DFT results

According to r²SCAN, the (11-21) surface plane of hexagonal Si3N4 (P6_3/m, No. 176) (β-Si3N4-type structure, 13.8 Å slab, relaxed in the 1×1 cell, a corrugated cut whose sides interlock by 0.52 Å, with Si outermost on both sides, for the Si atom 0.39 Å below the outermost atom) (remark: a lower structure may be missing; may depend on the slab's thickness) has an outward displacement from the bulk site of -0.31 Å, a lateral displacement from the bulk site of 0.18 Å, a Bader charge of 2.96 e and a shortest Si-N distance of 1.602 Å.
According to PBEsol ΔSCF on r²SCAN+rVV10 geometries, a surface Ge atom (bonded to 3 Ge, and to Hf of the adsorbate; 0.5 Å below the adsorbate-free surface's top heavy atom) beside intact adsorbed HfI4 on pristine p(2×2)-reconstructed Ge(100) with buckled dimers (coverage 0.78 × 10¹⁴ cm⁻²) (remark: its lab check passed, but had no case like this; a 3p hole stands in for the 3d one) has a core-level Ge 3d5/2 binding energy (from the vacuum level of the adsorbate-free surface, calibrated to one measured line) of 33.57 eV and a core-level Ge 3d5/2 binding-energy shift (relative to the substrate's own line) of -0.25 eV.
At the r²SCAN on HSE06 geometries level, Sr_{Hf}-W_{Hf} in ordered Hf0.5Zr0.5O2 (Pc, No. 7) (polar orthorhombic phase, Hf and Zr in alternate (001) planes, charge -2, spin 1, about C1 symmetry, nucleus: O with 1 W at 2.07 Å, 1 Hf at 2.13 Å and 1 Zr at 2.15 Å, 2.07 Å from the atom with the most spin) shows a net spin on the atom (in its Voronoi cell) of 0.065 electrons.
According to r²SCAN, Cl in place of Mo at the coincidence heterointerface of tetragonal MoSi2(110) and TiN(001) (most stable solute position, Γ = 1/1.06 atoms/nm², 6:12 interface supercell, twisted by 1.7°, TiN lattice strained 2.7% and -3.8%) (remark: an idealized interface, with no sites tried inside the TiN) has a shortest Cl-Si distance from the solute of 2.34 Å, a shortest Cl-Ti distance from the solute of 2.36 Å, a shortest Cl-N distance from the solute of 2.85 Å, a Bader charge of the Cl solute of -0.82 e and a Voronoi volume of the Cl solute of 17.0 Å³.
At the HSE level, the point defect Gd_{As} in α-As2Te3 (Wyckoff position 4i, 3-fold coordinated by Te at 2.67 Å on average, Δμ_i = 0 for all elements (elemental references)) (remark: a lower state may be missing; the guest's 4f shell is frozen; not checked against measurements) shows a formation energy with Fermi level in mid gap of -3.70 eV, a most stable charge with Fermi level in mid gap of 0.00 e and a formation energy with Fermi level at valence band top (charge 0) of -3.70 eV.
At the PW6B95-D3(BJ)//ωB97X-D3(BJ) level, the entrance-channel complex of the gas-phase IrCl(CO)2 + CH4 → IrH(CH3)Cl(CO)2 oxidative addition (singlet state) (remark: not checked against measurements) shows an enthalpy at 298 K relative to the separated reactants of -29.7 kJ/mol.
At the r²SCAN level, Ge_{Si}-C_{i} in Si-I (spin-polarized, total moment 0 μB at charge state 0 and 1 μB at charge state -1) (remark: this method missed its lab check) shows a transition level above valence band (0/-1) of 0.72 eV and a transition level below conduction band (0/-1) of 0.06 eV.
At the optB86b-vdW on r²SCAN geometries level, chromium diffusion by exchange with a vacancy in hexagonal zirconium boride (ZrB2) (P6/mmm, No. 191) (occupying the Zr lattice site, associated with a missing Zr atom) (remark: the same calculation in r2SCAN missed its lab check; may not be converged with the cell's size) shows an activation energy of diffusion at a fixed vacancy concentration of 4.86 eV.
According to optB88-vdW//rev-vdW-DF2, AlH3(N(CH3)3) adsorbed on Al/Sc-terminated Al3Sc(111) precovered with 3.0 (Cp) per nm² (surface cell area 2.03 nm²) (remark: the same calculation in rev-vdW-DF2 missed its lab check on clean surfaces; the surface itself rearranges; an adsorbed state may be short-lived; it may split as it lands; may include a further rebuilding of the surface; the clean surface's cell may differ in width) has a change in adsorption energy from the clean surface (positive if weaker) of 0.10 eV.
At the LDA level, polar Pca2₁ ZrO2 with cation-site fractions of 6.25% Ca and 6.25% Mo (zero stress, single Zr28Ca2Mo2O64 SQS cell, homogeneous polarization switching with polar and spacer layers interchanged) (remark: the same calculation in r2SCAN+rVV10 missed its lab check; real films switch at far lower fields) shows an intrinsic coercive field from the path's steepest slope (forward) of 9.0 MV/cm and an intrinsic coercive field from the path's steepest slope (backward) of 8.9 MV/cm.
At the r²SCAN ΔSCF on r²SCAN+rVV10 geometries level, an O atom (bonded to O, and to Si of the surface) of intact adsorbed O2 on clean Si0.5Ge0.5(100)-p(2×2) with buckled dimers (coverage 0.82 × 10¹⁴ cm⁻²) (remark: not checked against measurements; one random arrangement of the alloy; at best metastable, as a reacted form is lower) shows an initial-state part of the O 1s shift (relative to O bonded to 2 H in gaseous H2O) of 1.22 eV.
According to rev-vdW-DF2, the surface reaction SiCl2(ads) → SiCl(ads) + Cl(ads) on ScSi(010) with mixed Sc/Si termination (c < a < b) (remark: this method missed its lab check; the saddle is mainly another motion than the bond's breaking) has an activation barrier from the adsorbed reactant of 0.02 eV and an energy of the transition state relative to the gas-phase reactant of -3.22 eV.